First-principles data

Task: estimate the DFT-r2SCAN result for Ta-for-Ru substitution in amorphous Ru70Ta30 (mean over sites) (remark: this method missed its lab check; a learned potential made the glass; only 1 site gave a value; sites were chosen for an easy hop of the host's atom).
Answer: activation energy of the vacancy hop relative to Ru's own (barrier difference less binding) -0.42 eV

Q: What does RPBE on r²SCAN geometries give for Zr on Ru's site in amorphous Ru50Ti50 (mean over sites) (remark: the same calculation in r2SCAN missed its lab check; a learned potential made the glass; only 1 site gave a value; sites were chosen for an easy hop of the host's atom)?
A: The activation energy of the vacancy hop relative to Ru's own (barrier difference less binding) is -0.41 eV.